First-principles data

formula	space group	system	theory	remark	result
monoclinic CuAl	C2/m, #12	silicon incorporated on the copper sublattice, the 2a Cu site, cell with β = 125°	GGA-PBEsol	not checked against measurements	formation energy above that of the most favorable Si site, at the Cu-rich extreme where the formation energy of a native defect falls to zero 0.78 eV; formation energy above that of the most favorable Si site, at the Al-rich extreme where the formation energy of a native defect falls to zero 0.00 eV; E_f − E_f,min for Si sites at mid-range chemical potentials 0.31 eV
non-crystalline In–Ga–Zn oxide with [In]:[Ga]:[Zn] = 3:1:1	-	In atom (bonded to 5 O; 3.37 Å from the defect) at an O vacancy holding one H (charge -1; as H on metal; the missing O was bonded to 2 In and 1 Zn; nearest metals Ga at 1.1 Å, Zn at 1.8 Å, Zn at 2.0 Å, In at 3.3 Å and Zn at 3.4 Å)	r²SCAN	such values missed their lab check, which had only other elements; a learned potential made the glass; it may ionize in a larger cell; metals trap two of the electrons, and in HSE06 such forms are almost never as stable as charge +1	C_Q(¹¹⁵In) 222 MHz; quadrupole asymmetry parameter η 0.72
reaction Al(CH3CH(CH2)CH3)3I* + Cu* → Al(CH3CH(CH2)CH3)2I* + Cu(CH3CH(CH2)CH3)* on Al-terminated θ-CuAl2(001)	-	-	optB88-vdW//rev-vdW-DF2	the same calculation in rev-vdW-DF2 missed its lab check; the surface itself rearranges; the saddle is only one stage's, and another may be higher; DFT didn't follow the whole path; the saddle is mainly another motion than the bond's breaking	activation barrier from reactants adsorbed at infinite separation 0.55 eV
SiCl2CH3 adsorbed on the Si-terminated TiSi(210) surface (b < c < a)	-	-	r2SCAN+rVV10//rev-vdW-DF2	the same calculation in rev-vdW-DF2 missed its lab check	energy of formation from CH4(g), SiH4(g), HCl(g) and H2(g) -2.92 eV
tetragonal PdBe12	I4/mmm, #139	r2SCAN structure	PBEsol + Boltzmann transport with a constant relaxation time	the same calculation in r2SCAN missed its lab check on Hall coefficients for a constant mean free path; a component's sign depends on the scattering that is assumed	ordinary Hall coefficient for B ∥ a and ω_cτ ≪ 1 at 295 K (R_H < 0 for electrons) 7.28 ×10⁻¹⁰ m³/C; ordinary part of the weak-field Hall coefficient at 295 K for H//c (R_H < 0 if electron-like) 3.00 ×10⁻¹⁰ m³/C; ordinary ⟨R_H⟩ (295 K, B → 0, orientation average) 5.85 ×10⁻¹⁰ m³/C
gas-phase reaction InCl3(thf) → InCl3 + THF	-	thf: tetrahydrofuran	ωB97M(2)//PBE0-D3(BJ)	this method missed its lab check	bond dissociation enthalpy at 298 K 114.7 kJ mol⁻¹
In2O3 (amorphous)	-	In atom (bonded to 6 O at 2.05 to 2.34 Å), defect-free, quenched sample 3	LAK on r2SCAN geometries	such values missed their lab check, which had only other elements; a learned potential made the glass	C_Q(¹¹⁵In) 220 MHz
low-density a-InGaZnO4 (ρ = 5.24 g/cm³)	-	Ga atom (neighbours O at 1.84, 1.85, 1.89 and 1.97 Å; nearest metal In at 3.06 Å; 1.76 Å from the defect) at an O vacancy (charge +1; the missing O was bonded to 2 Ga and 1 Zn; nearest metals Ga at 1.8 Å, Ga at 1.8 Å, Zn at 2.2 Å, Ga at 3.2 Å and In at 3.4 Å)	HSE06 on r2SCAN geometries	not checked against measurements; a learned potential made the glass; this method's Ga and In couplings were 30 to 70% too small in two measured radicals; the isotropic part lacks core polarization; this form is never the stable one in HSE06	Fermi contact term of the ⁶⁹Ga nucleus 317 MHz; principal value of A(⁶⁹Ga) with the smallest magnitude 295 MHz; ⁶⁹Ga hyperfine coupling A_yy (intermediate-magnitude principal value) 297 MHz; largest-magnitude ⁶⁹Ga A-tensor principal component 358 MHz